Calculated properties

| compound | symmetry | method | result |
|---|---|---|---|
| NiHfON | P2_1/m | r2SCAN | Ni spin moment magnitude (with SOC) 0.27 μB |
| YIr2O6 | P-31m | r2SCAN | Ir spin moment magnitude (with SOC) 0.54 μB; O spin moment magnitude (with SOC) 0.14 μB |